Calculated properties

Formula & Space group & Theory & Remark & Result \\
\hline
Pd$_{3}$Bi & #194 & DFT-r2SCAN & - & heat of formation -0.21 eV per atom \\
Cs$_{3}$Ce$_{2}$ScTe$_{6}$ & #12 & r2SCAN+rVV10 shifted to the HSE06 gap & - & refractive index n (λ → ∞) 2.29; high-frequency dielectric constant 5.25; n(589 nm) 2.43; long-wavelength Δn 0.104; 589 nm birefringence 0.146; threshold energy for direct absorption of 1 per micrometer 3.48 eV \\
Sr$_{4}$AuIn$_{3}$ & #123 & DFT-r2SCAN & - & interband ε$_{2}$ at 3 eV 5.6; interband ε$_{2}$ at 5 eV 4.3 \\
Cu2InTe2S & Cc & r2SCAN+rVV10 & - & distance between the nearest copper and sulfur atoms 2.24 Å; distance between the nearest indium and sulfur atoms 2.49 Å; distance between the nearest copper and tellurium atoms 2.54 Å \\
HfTaAl6 & P4/mmm & DFT-r2SCAN & - & density of states at the Fermi level with spin-orbit coupling 0.19 per eV per atom; cohesive energy with SOC 4.78 eV per atom \\
ZnFeSi$_{4}$O$_{10}$ & #130 & r2SCAN+U & - & heat of formation -2.69 eV per atom \\
Ce2W3O12 & C2/c & DFT-HSE06 & - & maximum absolute site-projected moment within Ce spheres 0.94 μB \\
Ba$_{3}$La$_{3}$ScTe$_{8}$ & #166 & r2SCAN+rVV10 & - & bare conduction-electron plasma energy E$_{p}$ 2.46 eV; lowest-energy plasmon 1.02 eV; energy width of the transparent range above the plasmon 0.40 eV; solar absorptance of an opaque sample 75 %; T$_{lum}$ (film thickness 10 nm) 81 %; spectral width of the hyperbolic regime 0.00 eV \\
Y$_{8}$Sn$_{3}$GeTe$_{4}$ & #166 & r2SCAN+rVV10 & - & density of states at the Fermi level with spin-orbit coupling 0.16 per eV per atom \\
TlUV$_{2}$O$_{8}$ & #164 & r2SCAN+U & - & distance between the nearest vanadium and oxygen atoms 1.61 Å; distance between the nearest uranium and oxygen atoms 2.14 Å; distance between the nearest thallium and oxygen atoms 3.04 Å \\
Ag$_{3}$CuSe$_{2}$ & #72 & DFT-HSE06 & - & computed smallest direct gap 1.48 eV; computed band-gap energy (incl. SOC) 1.00 eV \\
Tm$_{2}$Co$_{2}$Al & #71 & DFT-r2SCAN & 4f levels left out & computed band gap 0.00 eV \\